{"compound": "Pb5Sn2S7", "space_group": "P-1", "system": "V_Pb[0] defect (site 2 of 3), 28-atom supercell, referenced to the pure elements", "method": "GGA-PBEsol", "formation energy [eV]": 1.6}
{"compound": "Hf2NbCr2C5", "space_group": "R3m", "system": "Nb_Hf[0] defect (site 1 of 2), 40-atom supercell, referenced to the pure elements", "method": "r²SCAN", "remark": "doubtful: it includes the strain energy of another functional's geometry", "formation energy [eV]": 1.3}
{"compound": "Ta4VGe3", "space_group": "C2/c", "system": "neutral Ge vacancy (next to 2 Ge and 8 Ta), 32-atom cell, from the pure elements", "method": "r2SCAN+SOC", "remark": "doubtful: it includes the strain energy of another functional's geometry", "formation energy [eV]": 1.5}
{"compound": "NbRuRhPt", "space_group": "Pmmm", "system": "V_Rh[0] defect, 32-atom supercell, referenced to the pure elements", "method": "r²SCAN", "formation energy [eV]": 2.8}
{"compound": "KHg2AlS4", "space_group": "I222", "system": "Hg_Al[0] defect, 32-atom supercell, referenced to the pure elements", "method": "MACE-MPA-0 (machine-learned potential)", "formation energy [eV]": 3.4}
{"compound": "TiSnPt2S8", "space_group": "P3m1", "system": "Sn_i[0] defect, 36-atom supercell, referenced to the pure elements", "method": "optB88-vdW", "remark": "doubtful: it includes the strain energy of another functional's geometry", "formation energy [eV]": 0.6}
{"compound": "Ba3AlSn2O9", "space_group": "P-3m1", "system": "V_Ba[0] defect (site 1 of 2), 30-atom supercell, referenced to the pure elements", "method": "PET-OMat-S (machine-learned potential)", "formation energy [eV]": 8.7}
{"compound": "NaSr4B3N6", "space_group": "Im-3m", "system": "V_N[0] defect, 28-atom supercell, referenced to the pure elements", "method": "HSE", "remark": "doubtful: it includes the strain energy of another functional's geometry", "formation energy [eV]": 4.2}
{"compound": "MnAl5", "space_group": "P21/m", "system": "neutral Al interstitial, 36-atom cell, Al-rich", "method": "AM05", "remark": "doubtful: it includes the strain energy of another functional's geometry", "formation energy [eV]": 1.4}
{"compound": "MnCo2Al4", "space_group": "R-3m", "system": "Co_Mn[0] defect, 42-atom supercell, referenced to the pure elements", "method": "PET-OMat-S (machine-learned potential)", "formation energy [eV]": -0.2}
{"compound": "Cs2LiTlCl6", "space_group": "Fm-3m", "system": "V_Cs[0] defect, 30-atom supercell, referenced to the pure elements", "method": "MACE-MPA-0 (machine-learned potential)", "formation energy [eV]": 4.6}
{"compound": "MgRhCu2", "space_group": "P4/mmm", "system": "N_i[0] defect, 32-atom supercell, referenced to the pure elements", "method": "PET-MAD-S 1.6 (machine-learned potential)", "formation energy [eV]": 0.7}
{"compound": "TiHf2NbO8", "space_group": "Cmmm", "system": "V_O[0] defect (next to 2 Hf and 1 Ti), 24-atom supercell, referenced to the pure elements", "method": "AM05", "remark": "doubtful: it includes the strain energy of another functional's geometry", "formation energy [eV]": 6.8}
{"compound": "Ta3Si2", "space_group": "P4/mbm", "system": "V_Ta[0] defect (6-fold site), Si-rich limit, 30-atom supercell", "method": "GGA-PBEsol", "formation energy [eV]": 1.0}
{"compound": "HfPd9Bi2", "space_group": "P4/mmm", "system": "Bi_i[0] defect, 24-atom supercell, referenced to the pure elements", "method": "GGA-PBEsol", "remark": "doubtful: the cell, or its vacuum, may be too small for this result", "formation energy [eV]": 3.2}
{"compound": "Nb3Ge2", "space_group": "P4/mbm", "system": "V_Nb[0] defect (4-fold site), Ge-rich limit, 30-atom supercell", "method": "GGA-PBEsol", "formation energy [eV]": 1.2}